Simulation summary

- Sr2In3GaS8 (space group P222): DFT-LDA (remark: doubtful: it includes the strain energy of another functional's geometry) energy of mixing from SrIn2S4 and SrGa2S4 in the I422 structure 7.222 meV/atom